Computed values

* amorphous Ga-Zn-O with Ga:Zn = 5:1, Ga atom (bonded to 5 O at 1.83 to 1.98 Å), melt-quench model no. 4, without defects: DFT (r2SCAN) (remark: such values missed their lab check; a learned potential made the glass) quadrupole coupling C_Q of ⁷¹Ga -6.8 MHz, field-gradient asymmetry η 0.40
* alpha-quartz SiO2 (space group P3221), Al on Si's site next to Ge on Si's site, net spin 1 μB at charge 0 and 0 μB at charge -1: HISS (remark: this method missed its lab check) transition level above valence band (0/-1) 1.96 eV, transition level below conduction band (0/-1) 7.01 eV
* 3C-SiC (space group #216), silicon-site cobalt (Co<sub>Si</sub>), M<sub>tot</sub> = 0 μ_B at q = +1, M<sub>tot</sub> = 1 μ_B at q = 0: DD-r²SCAN (remark: a lower electronic state was found; from an extrapolated curve; such barriers missed their lab check, and real ones can be far lower) classical capture barrier from the configuration-coordinate curves (electron capture at charge +1) 0.77 eV
* ferroelectric orthorhombic HfO<sub>2</sub>, hafnium-site tantalum paired with hafnium-site strontium (Ta<sub>Hf</sub>–Sr<sub>Hf</sub>), charge -2, spin 1/2, about C1 symmetry, nucleus: O with 3 Hf at 2.12 to 2.28 Å and 1 Ta at 2.15 Å, 2.15 Å from the atom with the most spin: hybrid DFT (HSE06) (remark: the electron may be partly the host's own) isotropic ¹⁷O hyperfine coupling a 1.55 MHz, axial ¹⁷O hyperfine coupling b (A∥ = a + 2b) -3.39 MHz, quadrupole coupling eQVzz/h of ¹⁷O -1.11 MHz, field-gradient asymmetry η 0.78, net spin on the atom (in its Voronoi cell) 0.039 electrons, net p spin on the atom (in its PAW sphere) 0.006 electrons
* Pca2_1 HfO<sub>2</sub> (001) slab in vacuum (6 cation layers), c-polar, 1×2 cell, 2 OH⁻ on the +P face and 2 H⁺ on the −P face, 1 Ta-for-Hf and 1 N-for-O per 52 Å² cell, dopants in the surface cation layer at the −P end: LDA on r²SCAN+rVV10 geometries (remark: not checked against measurements; sensitive to the arrangement of H) change on doping in the vacuum-level step (polarization's positive face minus polarization's negative face) -1.14 eV
* clean Al(111), ordered monolayer of the amine C10H6F17N (R-NH2 → RNH2*, R = 1H,1H,2H,2H-perfluorodecyl), 1-molecule cell, 2.42 molecules/nm²: rev-vdW-DF2 (remark: this kind of calculation missed its lab check; such tilts were far too large) tilt of the tails from the surface normal 56 degrees
* nitrogen interstitial near the heterointerface of an amorphous Al<sub>2</sub>O<sub>3</sub> film on amorphous InGaZnO<sub>4</sub>, 1.1 Å into the amorphous InGaZnO4 from interface 1, bonded to 1 Ga + 2 O at charge +3, bonded to 1 Al + 1 Ga + 1 O + 1 Zn at charge -1: hybrid DFT (HSE06) (remark: one site in one model; a metastable level; the glass itself may hold the carrier; a lower electronic state wasn't relaxed; this method missed its lab check; includes rebonding) vertical level above valence band of amorphous InGaZnO4 (charge +1 to +2) 0.19 eV, relaxation energy after the vertical transition (charge +1 to +2) 1.64 eV, mass-weighted displacement ΔQ between the charge states (+2/+1) 9.1 amu^½ Å
* Ru(0001), with a quarter layer of O in hcp hollows (2×2), band of the rock of CH3 bonded to C (mixed with the twist of CH2 bonded to C and two Ru; the 4th highest in wavenumber of 4 such; one mode per cell) at the reacting site after the step ZnEt2 → ZnEt* + Et*, 1.0 nm² cell: rev-vdW-DF2 (remark: such values missed their lab check in r2SCAN+rVV10; the product may have lower forms) harmonic wavenumber 852 cm-1
* CO on Cl-precovered Mo(110) (8.9 Cl/nm²), periodic surface cell of 1.12 square nanometres: rev-vdW-DF2 net Bader charge on the adsorbate -0.77 e, work function change on adsorption 0.23 eV, highest harmonic wavenumber of the adsorbate 1606 cm-1
* single-layer SnS<sub>2</sub> stacked on polar single-layer CuBiP<sub>2</sub>S<sub>6</sub>, √3×√3 supercell stacked on 1×1 with a 30° rotation, lattice mismatch taken up by the polar layer, whose dipole points away from the SnS<sub>2</sub> on its side without Cu: r²SCAN+rVV10 (remark: not checked against measurements) interlayer binding energy 14.78 meV/Å², interlayer spacing between the facing atomic planes 3.130 Å, electrostatic potential step (vacuum above minus below) -0.338 V, electron transfer from the polar layer to SnS2 2.02 ×10¹² cm⁻²
* Ge₁/h-BN monolayer (single adatom): DFT-PBEsol (remark: the same calculation in r2SCAN+rVV10 missed its lab check on barriers; the search for paths was incomplete; a saddle lies slightly off the traced path) hopping diffusion barrier in the easiest direction 0.432 eV
* Ge (space group #227), Cr substituting for Ge at the Lomer dislocation, Burgers vector 1/2⟨110⟩, line along ⟨110⟩, glide plane (001), core structure: 5/7 ring, one defect per 16.1 Å of line: DFT (r2SCAN) (remark: the crystal between the cell's cores is strongly sheared) distance from Cr to its nearest atom (at the core, charge -2) 2.54 Å, Löwdin charge of Cr (at the core, charge -2) 0.81 e, Hirshfeld moment of Cr (at the core, charge -2) 3.84 μB, distance of its best site from the core's centre (charge -2) 2.7 Å, excess Voronoi volume of its best site in the clean core (charge -2) 22.3 %